{"formula": "HAlO2", "case": "ultrathin sheet", "xc": "r2SCAN+D4", "electron affinity [eV]": 1.0}
{"formula": "ordered AsSeBr0.25Cl0.25I0.5", "case": "ultrathin sheet, uniaxial ε = +2.25% along the shortest lattice translation", "xc": "GGA-PBEsol", "remark": "doubtful: the k-points may have missed a band edge, or a crossing of bands", "electron affinity [eV]": 4.2}
{"formula": "ordered W0.5Mo0.5O3", "case": "ultrathin sheet", "xc": "GGA-PBE", "remark": "doubtful", "electron affinity [eV]": 6.7}
{"formula": "W2MoTe2SSe3", "case": "ultrathin sheet, ε_biax = -1.5% in plane", "xc": "SCAN", "remark": "doubtful", "electron affinity [eV]": 3.5}
{"formula": "SnPt2SSe5", "case": "ultrathin sheet", "xc": "GGA-PBE", "remark": "doubtful: the k-points may have missed a band edge, or a crossing of bands", "electron affinity [eV]": 4.6}
{"formula": "ordered Cd0.5Zn0.5Cl2", "case": "ultrathin sheet", "xc": "r2SCAN meta-GGA", "electron affinity [eV]": 3.6}
{"formula": "ordered Sn0.5Ge0.5Bi2Te4", "case": "ultrathin sheet, ε_biax = +2.4% in plane", "xc": "HSE06@PBE", "electron affinity [eV]": 4.5}
{"formula": "CaHCl", "case": "ultrathin sheet", "xc": "r2SCAN+D3(BJ)-ATM+SOC", "electron affinity [eV]": 2.3}
{"formula": "ordered GaSe0.5S0.5", "case": "ultrathin sheet, ε_biax = +1% in plane", "xc": "revPBE", "remark": "doubtful", "electron affinity [eV]": 4.0}
{"formula": "WTe2", "case": "sheet, +1.6% uniaxial strain in its plane, at right angles to a shortest lattice vector", "xc": "GGA-PBEsol", "electron affinity [eV]": 3.6}
{"formula": "BiSbS3", "case": "ultrathin sheet", "xc": "GGA-PBEsol", "remark": "doubtful", "electron affinity [eV]": 5.3}
{"formula": "ordered Hf0.5Ti0.5STe0.25Se0.75", "case": "ultrathin sheet, uniaxial ε = +1.5% along the shortest lattice translation", "xc": "r2SCAN meta-GGA", "remark": "doubtful", "electron affinity [eV]": 5.4}
{"formula": "HfZrSn2S8", "case": "sheet", "xc": "GGA-PBEsol", "electron affinity [eV]": 5.3}
{"formula": "BiCl3", "case": "ultrathin sheet", "xc": "HSEsol", "electron affinity [eV]": 4.1}
{"formula": "WMoSe4", "case": "sheet, on the lattice of WMoS4", "xc": "GGA-PBE", "electron affinity [eV]": 3.7}
{"formula": "Hf2S3Se", "case": "sheet", "xc": "HSE06@PBE", "electron affinity [eV]": 4.7}
{"formula": "MoSe2", "case": "sheet", "xc": "GGA-PBE", "electron affinity [eV]": 3.9}
{"formula": "Sn2GeS6", "case": "ultrathin sheet", "xc": "GGA-PBE", "electron affinity [eV]": 5.4}
{"formula": "InS", "case": "ultrathin sheet, at the lattice parameters of InSe", "xc": "DFT-LDA", "electron affinity [eV]": 5.1}
{"formula": "BSb", "case": "ultrathin sheet, ε_biax = +1% in plane", "xc": "GGA-PBEsol", "electron affinity [eV]": 4.3}
{"formula": "HfSSe", "case": "ultrathin sheet, ε_biax = +0.8% in plane", "xc": "GGA-PBEsol", "electron affinity [eV]": 5.0}
{"formula": "Ba3SnO4", "case": "ultrathin sheet, uniaxial ε = +2% along the shortest lattice translation", "xc": "GGA-PBE", "remark": "doubtful", "electron affinity [eV]": 2.9}
{"formula": "GaTe", "case": "ultrathin sheet", "xc": "HSE06@PBE", "electron affinity [eV]": 3.5}
{"formula": "SnSSe", "case": "ultrathin sheet", "xc": "GGA-PBE", "remark": "doubtful", "electron affinity [eV]": 5.1}
{"formula": "Pt2SSe3", "case": "sheet, +4.8% biaxial strain in its plane", "xc": "r2SCAN meta-GGA", "remark": "doubtful", "electron affinity [eV]": 5.0}
{"formula": "GdYBr6", "case": "ultrathin sheet", "xc": "GGA-PBE", "electron affinity [eV]": 5.2}
{"formula": "CdGeCl6", "case": "ultrathin sheet", "xc": "WC", "electron affinity [eV]": 5.0}
{"formula": "SnO", "case": "ultrathin sheet", "xc": "PW91", "electron affinity [eV]": 3.0}
{"formula": "BiSbI6", "case": "ultrathin sheet, ε_biax = +1.6% in plane", "xc": "HSE06 hybrid DFT", "electron affinity [eV]": 3.8}
{"formula": "HfS2", "case": "ultrathin sheet, uniaxial ε = -1% along the shortest lattice translation", "xc": "GGA-PBEsol", "electron affinity [eV]": 5.3}
{"formula": "SnZrF6", "case": "ultrathin sheet, ε_biax = -0.5% in plane", "xc": "HSE06@PBE", "electron affinity [eV]": 1.3}
{"formula": "MgCdCl4", "case": "sheet", "xc": "revPBE+D3(BJ)", "electron affinity [eV]": 3.3}